First-principles data

r2SCAN gives monoclinic KHP₂O₆ (#5) a mean atomic volume of 13.8 Å3/atom.
r2SCAN predicts that triclinic Li₂Ni₃Co₂O₈ (#2) has a calculated density of 5.39 g/cc, an energy relative to competing phases of 72 meV/atom, an energy of cohesion of 4.68 eV atom⁻¹ and a DOS at the Fermi level of 0.25 per eV per atom.
r2SCAN gives tetragonal EuAu₂Ga₂ (#139) a mean atomic volume of 20.8 Å3/atom.
r2SCAN predicts that trigonal Ir₁₀B (#156) has a calculated density of 21.53 g/cc, an energy of cohesion of 7.07 eV atom⁻¹ and a DOS at the Fermi level of 0.78 per eV per atom.
HSE06 gives ThGeO4 (I41/amd) a theoretical minimum direct band gap of 6.02 eV, a calculated density of 7.13 g/cc and an energy relative to competing phases of -33 meV/atom. In experiments on it, the density is 7.16 g/cm³ (zircon (β), X-ray density).
PBE gives trigonal PrIrPtB (#153) a G of 42 GPa and an E of 116 GPa.
r2SCAN predicts that MgNb2B6 (P6/mmm) has a bulk modulus K of 226 GPa.
r2SCAN gives cubic ScTaOs₂ (#225) a total magnetic moment per atom of 0.00 Bohr magnetons per atom.
r²SCAN+rVV10 gives PtTe (P-3m1) a ΔEf of -0.29 eV atom⁻¹.
r2SCAN gives LaFeN2 (P3121) a theoretical minimum direct band gap of 1.50 eV.
r²SCAN+rVV10 predicts that tetragonal Rb₂MgSnSe₄ (#121) has a ΔEf of -1.18 eV atom⁻¹.
PBE predicts that bcc Nb has a total magnetic moment per atom of 0.00 Bohr magnetons per atom.